Computed values

[PBE+D3(BJ)] 3C-SiC (110) surface, 7.7 Å film, hydrogen-capped: theoretical smallest direct gap = 2.406 eV [experiment: bulk SiC (cubic, F-43m): smallest direct gap = 6.0 eV (300 K)]
[PBE+D3(BJ)] brucite MgH₂O₂ [P3̄m1], nanosheet, 1 layer: theoretical smallest direct gap = 3.326 eV